First-principles data

With rev-vdW-DF2//r2SCAN+rVV10, we obtain for the reaction Ru(tmm)(CO)3 → C7H5O3Ru* + H* (by C-H scission, and then H2O leaves to the gas; Ru(tmm)(CO)3 = tricarbonyl(trimethylenemethane)ruthenium) at a full inhibitor layer of aniline (bound by aniline + OH* → C6H6N* + H2O; 3.6 per nm²), less one molecule per cell, on OH-covered wurtzite CoO(0001) (5.7 bridging OH/nm²) as a model for the native oxide on Co (cell footprint 1.40 nm²) (remark: not checked against measurements; an unconfirmed saddle; this method nearly closes the oxide's gap) an apparent barrier (transition state vs. separated reactants) of 0.60 eV, a transition-state energy relative to the adsorbed state of 1.17 eV and a ΔETS, inhibited minus uninhibited surface, each at its best site of 0.27 eV.